Computed values

Q: What does r²SCAN+rVV10 give for In2S5 (Cc)?
A: The 46 component of the elastic stiffness tensor in Voigt notation is -1.3 GPa.

Q: What does r²SCAN+rVV10 give for C20H32CoN6O12 (P-1)?
A: The per-atom electron population of the occupied N(2p) states is 2.6, the barycentre of the filled part of the N 2p band referenced to the valence band edge Ev is -6.56 eV, the per-atom electron population of the occupied H(1s) states is 0.6, the barycentre of the filled part of the H 1s band referenced to the valence band edge Ev is -6.82 eV, the per-atom electron population of the occupied Co(3d) states is 7.2 and the barycentre of the filled part of the Co 3d band referenced to the valence band edge Ev is -1.79 eV.